Q: What does r2SCAN meta-GGA give for an O atom (neighbours Ga at 1.82 Å (which has 4 O), Ga at 1.85 Å (3 O), Ga at 1.86 Å (5 O); 2.46 Å from the defect) at an O vacancy holding one H (charge -1; as H on metal; the missing O was bonded to 3 Ga; nearest metals Ga at 1.5 Å, Ga at 1.5 Å, Ga at 1.8 Å, Ga at 3.3 Å and Ga at 3.5 Å) in amorphous Ga-Zn-O with Ga:Zn = 5:1 (remark: not checked against measurements; a learned potential made the glass; metals trap two of the electrons; without the cell's charged background, about 0.2 eV higher per unit of positive charge; with the core hole its sign may differ)?
A: The initial-state oxygen 1s core-electron binding energy minus its mean value in the film without defects is -0.26 eV and the initial-state O 1s core-level binding energy shift relative to the same atom in the defect-free structure is -0.47 eV.

Q: What does r2SCAN meta-GGA give for an O atom (neighbours Ga at 1.85 Å (which has 4 O), Zn at 1.92 Å (4 O), In at 2.06 Å (4 O); 3.04 Å from the defect) at an O vacancy holding one H (charge +1; as H on metal; the missing O was bonded to 1 In, 1 Ga and 1 Zn; nearest metals Zn at 2.0 Å, Ga at 2.0 Å, In at 2.9 Å, Ga at 3.1 Å and Ga at 3.2 Å) in amorphous In-Ga-Zn oxide (In:Ga:Zn = 1:2:1) (remark: not checked against measurements; a learned potential made the glass; without the cell's charged background, about 0.2 eV higher per unit of positive charge; with the core hole its sign may differ)?
A: The initial-state oxygen 1s core-electron binding energy minus its mean value in the film without defects is 0.61 eV and the initial-state O 1s core-level binding energy shift relative to the same atom in the defect-free structure is 0.36 eV.

Q: What does r2SCAN meta-GGA give for an O atom (bonded to 3 Ga; 3.50 Å from the defect) at interstitial H (charge +1; as a hydroxyl; nearest metals In at 2.4 Å, In at 2.4 Å, In at 3.0 Å, Ga at 3.1 Å and Ga at 3.1 Å) in amorphous In-Ga-O with In:Ga = 2:1 (remark: not checked against measurements; a learned potential made the glass; without the cell's charged background, about 0.2 eV higher per unit of positive charge; with the core hole its sign may differ)?
A: The initial-state oxygen 1s core-electron binding energy minus its mean value in the film without defects is 0.78 eV and the initial-state O 1s core-level binding energy shift relative to the same atom in the defect-free structure is -0.12 eV.

Q: What does r2SCAN meta-GGA give for an O atom (bonded to 3 In and 1 Zn; 3.31 Å from the defect) at an O vacancy holding one H (charge -1; as H on metal; the missing O was bonded to 2 In and 1 Ga; nearest metals In at 1.9 Å, Ga at 1.9 Å, In at 2.4 Å, Zn at 2.6 Å and Zn at 3.3 Å) in amorphous oxide with a metal composition of In:Ga:Zn = 2:1:3 (remark: not checked against measurements; a learned potential made the glass; it may ionize in a larger cell; metals trap two of the electrons, and in HSE06 such forms are almost never as stable as charge +1; without the cell's charged background, about 0.2 eV higher per unit of positive charge; with the core hole its sign may differ)?
A: The initial-state oxygen 1s core-electron binding energy minus its mean value in the film without defects is -0.43 eV and the initial-state O 1s core-level binding energy shift relative to the same atom in the defect-free structure is -0.12 eV.

Q: What does r2SCAN meta-GGA give for an O atom (bonded to 1 Ga and 2 Zn; to 2 Ga and 1 Zn without the defect; 3.76 Å from the defect) at interstitial H (charge +1; as a hydroxyl; nearest metals Ga at 2.4 Å, Zn at 2.6 Å, Zn at 2.9 Å, Ga at 3.2 Å and Zn at 3.2 Å) in amorphous Ga-Zn-O with Ga:Zn = 1:1 (remark: not checked against measurements; a learned potential made the glass; includes a lasting rearrangement of the glass; without the cell's charged background, about 0.2 eV higher per unit of positive charge; with the core hole its sign may differ)?
A: The initial-state oxygen 1s core-electron binding energy minus its mean value in the film without defects is -0.61 eV and the initial-state O 1s core-level binding energy shift relative to the same atom in the defect-free structure is -0.44 eV.

Task: estimate the r2SCAN meta-GGA result for an O atom (bonded to 3 Ga; 2.75 Å from the defect) (the higher in shift of 2 such) at an O vacancy with one H 3.2 Å away (charge -1; as H on metal; the missing O was bonded to 3 Ga; the metals nearest to the vacant site are Ga at 1.6 Å, In at 1.8 Å, Ga at 2.1 Å, Ga at 3.1 Å and Ga at 3.4 Å) in amorphous In-Ga oxide (In:Ga = 1:5) (remark: not checked against measurements; a learned potential made the glass; metals trap two of the electrons, and in HSE06 such forms are almost never as stable as charge +1; without the cell's charged background, about 0.2 eV higher per unit of positive charge; with the core hole its sign may differ).
Answer: initial-state oxygen 1s core-electron binding energy minus its mean value in the film without defects 0.11 eV and initial-state O 1s core-level binding energy shift relative to the same atom in the defect-free structure 0.27 eV

Q: What does r2SCAN meta-GGA give for an O atom (bonded to 2 In and 2 Zn; 3.32 Å from the defect) at an O vacancy (charge +2; the missing O was bonded to 3 In and 1 Ga; nearest metals In at 2.0 Å, In at 2.2 Å, Ga at 2.4 Å, In at 2.8 Å and Zn at 3.6 Å) in InGaZnO4 in a low-density amorphous state at 4.75 g/cm³ (remark: not checked against measurements; a learned potential made the glass; includes a lasting rearrangement of the glass; without the cell's charged background, about 0.2 eV higher per unit of positive charge; with the core hole its sign may differ)?
A: The initial-state oxygen 1s core-electron binding energy minus its mean value in the film without defects is 0.43 eV and the initial-state O 1s core-level binding energy shift relative to the same atom in the defect-free structure is 0.25 eV.

Task: estimate the r2SCAN meta-GGA result for an O atom (bonded to 4 In; 3.11 Å from the defect) at interstitial H (charge +1; as a hydroxyl; nearest metals In at 2.6 Å, In at 2.6 Å, In at 2.6 Å, In at 2.8 Å and Zn at 2.8 Å) in amorphous In-Zn-O with In:Zn = 5:1 (remark: not checked against measurements; a learned potential made the glass; includes a lasting rearrangement of the glass; without the cell's charged background, about 0.2 eV higher per unit of positive charge; with the core hole its sign may differ).
Answer: initial-state oxygen 1s core-electron binding energy minus its mean value in the film without defects -0.29 eV and initial-state O 1s core-level binding energy shift relative to the same atom in the defect-free structure -0.04 eV

Q: What does r2SCAN meta-GGA give for an O atom (bonded to 2 In and 2 Zn; 3.11 Å from the defect) at an O vacancy (charge 0; the missing O was bonded to 2 In and 2 Zn; nearest metals In at 1.8 Å, In at 1.9 Å, Zn at 2.0 Å, Zn at 2.6 Å and Ga at 3.7 Å) in amorphous oxide with a metal composition of In:Ga:Zn = 5:1:6 (remark: not checked against measurements; a learned potential made the glass; with the core hole its sign may differ)?
A: The initial-state oxygen 1s core-electron binding energy minus its mean value in the film without defects is 0.19 eV and the initial-state O 1s core-level binding energy shift relative to the same atom in the defect-free structure is 0.15 eV.

Task: estimate the r2SCAN meta-GGA result for an O atom (bonded to 4 Zn; 3.47 Å from the defect) at an O vacancy with one H 2.3 Å away (charge -1; as H on metal; the missing O was bonded to 2 Ga and 1 Zn; the metals nearest to the vacant site are Ga at 1.6 Å, Ga at 1.8 Å, Zn at 2.5 Å, Zn at 2.9 Å and Zn at 3.3 Å) in amorphous Ga-Zn-O with Ga:Zn = 1:5 (remark: not checked against measurements; a learned potential made the glass; metals trap two of the electrons, and in HSE06 such forms are almost never as stable as charge +1; without the cell's charged background, about 0.2 eV higher per unit of positive charge; with the core hole its sign may differ).
Answer: initial-state oxygen 1s core-electron binding energy minus its mean value in the film without defects -0.32 eV and initial-state O 1s core-level binding energy shift relative to the same atom in the defect-free structure 0.17 eV

Q: What does r2SCAN meta-GGA give for an O atom (bonded to 1 In, 1 Ga and 1 Zn; 2.75 Å from the defect) at an O vacancy holding one H (charge +1; as H on metal; the missing O was bonded to 2 Ga and 1 Zn; nearest metals Ga at 1.8 Å, Zn at 2.2 Å, Ga at 2.9 Å, Zn at 3.1 Å and Zn at 3.2 Å) in amorphous oxide with a metal composition of In:Ga:Zn = 1:1:2 (remark: not checked against measurements; a learned potential made the glass; includes a lasting rearrangement of the glass; without the cell's charged background, about 0.2 eV higher per unit of positive charge; with the core hole its sign may differ)?
A: The initial-state oxygen 1s core-electron binding energy minus its mean value in the film without defects is 0.30 eV and the initial-state O 1s core-level binding energy shift relative to the same atom in the defect-free structure is 0.39 eV.

Q: What does r2SCAN meta-GGA give for an O atom (bonded to 2 In and 2 Ga; 3.61 Å from the defect) at an O vacancy holding one H (charge -1; as H on metal; the missing O was bonded to 1 In, 1 Ga and 1 Zn; nearest metals In at 1.7 Å, Ga at 1.8 Å, Ga at 2.7 Å, Ga at 3.1 Å and In at 3.7 Å) in amorphous oxide with a metal composition of In:Ga:Zn = 3:2:1 (remark: not checked against measurements; a learned potential made the glass; metals trap two of the electrons, and in HSE06 such forms are almost never as stable as charge +1; includes a lasting rearrangement of the glass; without the cell's charged background, about 0.2 eV higher per unit of positive charge; with the core hole its sign may differ)?
A: The initial-state oxygen 1s core-electron binding energy minus its mean value in the film without defects is 0.37 eV and the initial-state O 1s core-level binding energy shift relative to the same atom in the defect-free structure is -0.11 eV.

Q: What does r2SCAN meta-GGA give for an O atom (bonded to 2 Ga and 1 Zn; 2.95 Å from the defect) at an O vacancy (charge 0; the missing O was bonded to 2 Ga and 1 Zn; nearest metals Ga at 1.5 Å, Ga at 1.7 Å, Zn at 2.6 Å, Zn at 3.2 Å and Ga at 3.6 Å) in amorphous Ga-Zn oxide (Ga:Zn = 2:1) (remark: not checked against measurements; a learned potential made the glass; with the core hole its sign may differ)?
A: The initial-state oxygen 1s core-electron binding energy minus its mean value in the film without defects is 0.42 eV and the initial-state O 1s core-level binding energy shift relative to the same atom in the defect-free structure is 0.01 eV.

Task: estimate the r2SCAN meta-GGA result for an O atom (bonded to 3 In; 3.58 Å from the defect) at an O vacancy with one H 3.7 Å away (charge -1; as H on metal; the missing O was bonded to 1 In, 1 Ga and 1 Zn; the metals nearest to the vacant site are In at 2.2 Å, In at 2.6 Å, Ga at 3.3 Å, Zn at 3.6 Å and Ga at 3.8 Å) in amorphous In-Ga-Zn oxide (In:Ga:Zn = 2:1:1) (remark: not checked against measurements; a learned potential made the glass; it may ionize in a larger cell; metals trap two of the electrons, and in HSE06 such forms are almost never as stable as charge +1; includes a lasting rearrangement of the glass; without the cell's charged background, about 0.2 eV higher per unit of positive charge; with the core hole its sign may differ).
Answer: initial-state oxygen 1s core-electron binding energy minus its mean value in the film without defects -0.15 eV and initial-state O 1s core-level binding energy shift relative to the same atom in the defect-free structure 0.02 eV

Task: estimate the r2SCAN meta-GGA result for an O atom (bonded to 2 In and 2 Zn; 3.63 Å from the defect) at an O vacancy holding one H (charge +1; as H on metal; the missing O was bonded to 1 In and 2 Zn; nearest metals Zn at 1.8 Å, In at 2.1 Å, Zn at 2.4 Å, Zn at 3.4 Å and Zn at 3.5 Å) in amorphous In-Zn-O with In:Zn = 1:1 (remark: not checked against measurements; a learned potential made the glass; the structure isn't a minimum in HSE06; without the cell's charged background, about 0.2 eV higher per unit of positive charge; with the core hole its sign may differ).
Answer: initial-state oxygen 1s core-electron binding energy minus its mean value in the film without defects 0.60 eV and initial-state O 1s core-level binding energy shift relative to the same atom in the defect-free structure 0.21 eV

Q: What does r2SCAN meta-GGA give for an O atom (bonded to 2 In and 1 Ga; 2.73 Å from the defect) at an O vacancy holding one H (charge -1; as H on metal; the missing O was bonded to 3 In and 1 Zn; nearest metals In at 1.9 Å, Zn at 2.2 Å, In at 2.3 Å, In at 2.5 Å and Ga at 3.2 Å) in amorphous In-Ga-Zn oxide (In:Ga:Zn = 4:1:1) (remark: not checked against measurements; a learned potential made the glass; it may ionize in a larger cell; metals trap two of the electrons, and in HSE06 such forms are almost never as stable as charge +1; without the cell's charged background, about 0.2 eV higher per unit of positive charge; with the core hole its sign may differ)?
A: The initial-state oxygen 1s core-electron binding energy minus its mean value in the film without defects is -0.66 eV and the initial-state O 1s core-level binding energy shift relative to the same atom in the defect-free structure is -0.10 eV.

Task: estimate the r2SCAN meta-GGA result for an O atom (bonded to 2 In and 1 Ga; 3.65 Å from the defect) at interstitial H (charge +1; as a hydroxyl; nearest metals Ga at 2.4 Å, Ga at 2.5 Å, Ga at 2.5 Å, Ga at 2.6 Å and In at 3.2 Å) in amorphous In-Ga-O with In:Ga = 1:1 (remark: not checked against measurements; a learned potential made the glass; without the cell's charged background, about 0.2 eV higher per unit of positive charge; with the core hole its sign may differ).
Answer: initial-state oxygen 1s core-electron binding energy minus its mean value in the film without defects 0.13 eV and initial-state O 1s core-level binding energy shift relative to the same atom in the defect-free structure 0.13 eV

Q: What does r2SCAN meta-GGA give for an O atom (bonded to 3 In; 3.31 Å from the defect) at interstitial H (charge -1; as a hydroxyl; nearest metals Zn at 2.4 Å, In at 2.5 Å, Zn at 2.6 Å, In at 2.8 Å and In at 3.1 Å) in amorphous In-Zn-O with In:Zn = 2:1 (remark: not checked against measurements; a learned potential made the glass; metals trap two of the electrons, and in HSE06 such forms are almost never as stable as charge +1; includes a lasting rearrangement of the glass; without the cell's charged background, about 0.2 eV higher per unit of positive charge; with the core hole its sign may differ)?
A: The initial-state oxygen 1s core-electron binding energy minus its mean value in the film without defects is -0.15 eV and the initial-state O 1s core-level binding energy shift relative to the same atom in the defect-free structure is 0.00 eV.

Task: estimate the r2SCAN meta-GGA result for an O atom (bonded to 1 In, 1 Ga and 1 Zn; to 2 In and 1 Ga without the defect; 2.50 Å from the defect) at interstitial H (charge -1; as a hydroxyl; nearest metals Zn at 2.3 Å, Zn at 2.4 Å, In at 2.4 Å, Zn at 2.5 Å and Ga at 3.3 Å) in amorphous oxide with a metal composition of In:Ga:Zn = 2:1:2 (remark: not checked against measurements; a learned potential made the glass; it may ionize in a larger cell; metals trap two of the electrons, and in HSE06 such forms are almost never as stable as charge +1; without the cell's charged background, about 0.2 eV higher per unit of positive charge; with the core hole its sign may differ).
Answer: initial-state oxygen 1s core-electron binding energy minus its mean value in the film without defects -0.20 eV and initial-state O 1s core-level binding energy shift relative to the same atom in the defect-free structure -0.18 eV